Calculated properties

HSE06 with spin–orbit coupling gives holes in IO2F (space group P212121) an absolute Seebeck coefficient S(T = 600 K) at doping level N = 1e+18 cm⁻³ of 747 μV/K, an absolute Seebeck coefficient S(T = 600 K) at doping level N = 1e+19 cm⁻³ of 549 μV/K, an absolute Seebeck coefficient S(T = 600 K) at doping level N = 1e+20 cm⁻³ of 352 μV/K and an absolute Seebeck coefficient S(T = 600 K) at doping level N = 1e+21 cm⁻³ of 163 μV/K.
r2SCAN gives PdSiF6 (space group R-3, rhombohedral) a Pd root mean square displacement (1D RMSD) at 298 K of 0.082 Å, a Si root mean square displacement (1D RMSD) at 298 K of 0.076 Å and a F root mean square displacement (1D RMSD) at 298 K of 0.105 Å.
r2SCAN predicts that Mg5ZnO6 (space group C2/m, monoclinic) has a frequency ω of the strongest infrared-active mode of 384 1/cm, an infrared intensity IIR of the strongest IR-active phonon of 1939 km/mol, a sum of infrared (IR) band intensities of 7250 km/mol and a wavenumber of the highest-lying longitudinal polar phonon of 696 1/cm.
r2SCAN+rVV10 and r2SCAN gives W3MoSe2S6 (space group P3m1, trigonal) an effective longitudinal optical phonon frequency of 36 meV.